Calculated properties

Within LDA, a (110) film of InP (about 8 Å thick, with Sb for the outermost P) is found to have an electron affinity of 3.91 eV.

A neutral tellurium-on-manganese antisite in rhombohedral MnZnTe2 in R3m, #160 (28-atom cell) was studied in PBEsol (remark: not the ground state), where its net spin moment of the cell equals 28 μB and its largest spin moment on one atom equals 4.180 μB.

YTaC2 in R-3m was studied in PET-OMAD-S (machine-learned potential) (remark: without LO-TO splitting), where its highest zone-center phonon frequency equals 666 cm⁻¹.

Within r2SCAN, the (100) surface of FeNiB2 in Pmn21 (7.7 Å film) (remark: doubtful) is found to have a density of states within about 0.2 eV of the Fermi level of 0.422 states/eV per atom.